## GaCuGe2P4 in I-4
PBEsol, quasi-harmonic to first order results
PBEsol coefficient of linear thermal expansion (CLTE) at 300 K, averaged over the three axes: 5.9 ppm/°C
average linear thermal expansion coefficient from 300 to 1000 K calculated with PBEsol: 6.8 ppm/°C
average Grüneisen parameter at 300 K (PBEsol): 0.82
thermal pressure coefficient αK_T at 300 K (PBEsol): 1.54 MPa/K

## KPd3Pb2 in P6mm
GGA-PBEsol results
crystal density: 9.60 g/cm3
DOS at E_F: 0.70 per eV per atom

## Li3Ge4Cl11 in P-1, start: r²SCAN
GW (G0W0 from r²SCAN) results
computed bandgap: 4.50 eV

## orthorhombic ZrSrO3 in Pnma, start: HSE06
GW (G0W0 from HSE06) results
computed bandgap: 6.31 eV

## BeLi4P2 in R3m
HSE results
V/N: 12.9 A^3/atom

## Sn2Hg3Cs2S8 in P-1
r²SCAN+rVV10 results
V/N: 29.0 A^3/atom

## Sc2CSb in P6_3/mmc
r²SCAN results
V/N: 18.0 A^3/atom

## AlN3Cl2 in C2/m
r²SCAN results
ε_∞: 2.82

## Mg2LaSb2 in P-3m1
r²SCAN results
crystal density: 4.92 g/cm3
E_compound − E_competing phases: 9 meV per atom
E_coh per atom: 3.35 eV per atom
DOS at E_F: 0.41 per eV per atom

## NiZrSb in Pnma
r²SCAN results
net spin moment: 0.00 μ_B/atom

## ZnK4P2 in R-3m
r²SCAN results
heat of formation: -0.53 eV per atom

## ReRbSiN4 in P6_3
HSE results
computed bandgap: 3.03 eV

## KNaCa2C2O6F2 in P-3m1
HSE06, of the electrons alone, at long wavelengths results
birefringence: 0.103
refractive index n: 1.444

## orthorhombic PbF2
r²SCAN+rVV10 results
pressure dependence of the mean index of refraction d⟨n⟩/dP: 10.78 10⁻³ per GPa
stress-optical constant C_max: 5.9 per TPa
highest AO figure of merit for longitudinal acoustic waves: 10.71 10⁻¹⁵ s³/kg
Brillouin figure (n⁷p²/ρv)_max: 159.1 10⁻⁹ m² s/kg

## LiH2AsO4 in Ama2
r²SCAN+rVV10 results
net spin moment: 0.00 μ_B/atom

## ZnAg2Cl4 in I-42m
r²SCAN+rVV10 results
V/N: 26.0 A^3/atom

## wurtzite ZnSe in P63mc
r²SCAN results
heat of formation: -0.85 eV per atom
experimental value: ZnSe (F-43m): formation enthalpy -163 kJ/mol (298 K)

## Rh2GeAs in Pmn2_1
r²SCAN results
heat of formation: -0.59 eV per atom

## MgPdSb in P63mc
r²SCAN results
computed bandgap: 0.00 eV

## B2 RbCl
the static χ⁽²⁾, static, by perturbation theory results
directional maximum of static d_SHG for like polarizations: 0.00 pm/V
static Kurtz–Perry coefficient d_KP: 0.00 pm/V

## 3R-ZrCl2 in R3m
HSE results
computed smallest direct band-gap energy E_g,dir: 2.05 eV

## LuTiO3Cl in C2/m
r²SCAN results
highest Γ-point phonon frequency without LO–TO splitting: 763 cm-1
wavenumber of the most intense Raman band in the 120–400 cm⁻¹ region: 134 cm-1
scattering efficiency S of the strongest band at Raman shifts from 120 to 400 cm⁻¹: 669.0 10⁻⁹ per cm and steradian
total Raman scattering efficiency in the 120–400 cm⁻¹ range (excluding LO modes): 1413.7 10⁻⁹ per cm and steradian
contribution of the strongest Raman mode between 120 and 400 cm⁻¹ to the total peak area above 50 cm⁻¹ (without longitudinal optical modes): 34 %

## Li3SbS3 in R3m
r²SCAN results
V/N: 20.0 A^3/atom

## Cd5Te4Cl2 in P4_2/nmc
r²SCAN+rVV10 results
V/N: 31.7 A^3/atom

## LaAu2Al2 in I4/mmm
GGA-PBEsol results
net spin moment: 0.00 μ_B/atom

## Be2NiCo in Fm-3m
GGA-PBEsol results
computed bandgap: 0.00 eV

## Mo3Te3I in R-3
r²SCAN+D4 results
crystal density: 7.13 g/cm3
E_compound − E_competing phases: -9 meV per atom
DOS at E_F: 0.41 per eV per atom

## FeZr6Se2 in P-62m
r²SCAN results
net spin moment: 0.12 μ_B/atom

## Ca2Sb in I4/mmm
r²SCAN+rVV10 results
crystal density: 3.58 g/cm3
E_compound − E_competing phases: -3 meV per atom
E_coh per atom: 3.47 eV per atom
experimental value: Ca2Sb (I4mm): density 3.65 g/cm³ (single crystal)

## V2Ta3Rb3O14 in P31m
r²SCAN results
net spin moment: 0.00 μ_B/atom

## Rh2CdO4 in Fd-3m
r²SCAN results
net spin moment: 0.00 μ_B/atom

## MoHf2B2 in P4/mbm
GGA-PBEsol results
αK_T (PBEsol, 300 K): 3.82 MPa/K